First-principles data

gas-phase reaction AlH2(CH2CHCH2) → AlH2 + CH2CHCH2; a collision-limit estimate on r2SCAN-D4//PBE0-D3(BJ) with Lindemann falloff (remark: not checked against measurements); log10 of an upper bound on the rate constant in s⁻¹ (300 °C, in 100 Pa of N2) -6.4